LDA gives ZrGaSi [P-6m2] a formation energy per atom of -0.44 eV/atom.
optB86b-vdW predicts that V₈Rh [I4/mmm, #139] (remark: doubtful: it includes the strain energy of another functional's geometry) has a formation energy per atom of -0.17 eV/atom.
r2SCAN gives Ag₂ZnSiS₂Se₂ [C2, #5] a formation energy per atom of -0.52 eV/atom.
LDA predicts that TiNbCu₄Al₂ [Pmm2, #25] (remark: doubtful: it includes the strain energy of another functional's geometry) has a formation energy per atom of -0.13 eV/atom.
r2SCAN gives Hf₂Si (dihafnium silicide) [I4/mcm, #140] a formation energy per atom of -0.79 eV/atom. When Hf2Si (I4/mcm) is measured, the formation enthalpy is -190 kJ/mol (298 K).
TPSS predicts that LuTlS₂ [R3̄m, #166] (remark: doubtful: it includes the strain energy of another functional's geometry) has a formation energy per atom of -1.56 eV/atom.
PBEsol predicts that TaW₂N₃ [P31m, #157] has a formation energy per atom of -0.39 eV/atom.
HSE06 predicts that BaIn₂ [P6/mmm, #191] has a formation energy per atom of -0.51 eV/atom.
HSE06 predicts that RbCu3Se2 [P-3m1] has a formation energy per atom of -0.61 eV/atom.
RPA@PBEsol predicts that Nb2FeMn [Fm-3m] (remark: doubtful: it includes the strain energy of another functional's geometry) has a formation energy per atom of -0.06 eV/atom.
PET-OMat-S (machine-learned potential) gives LaHfRh₂ [P4/mmm, #123] a formation energy per atom of -0.76 eV/atom.
r2SCAN predicts that TiTaNi₂Si₂ [Amm2, #38] has a formation energy per atom of -0.36 eV/atom.
r2SCAN gives TaWCN [Pmn21] a formation energy per atom of -0.52 eV/atom.
r2SCAN predicts that TiVGe₂Si₂ [F222, #22] has a formation energy per atom of -0.34 eV/atom.
AM05 gives Au₅Sn [R32, #155] a formation energy per atom of -0.07 eV/atom. When it is measured, the formation enthalpy is -34.8 kJ/mol (ζ′, hcp).
PBEsol predicts that SrS₂ (strontium disulfide) [Immm, #71] has a formation energy per atom of -1.41 eV/atom.